Computed values

1. gaseous CrOBr, name: bromooxochromium: ωB97M-V//ωB97X-D3(BJ) anion relaxation energy (E_relaxed − E_neutral geometry) -0.23 eV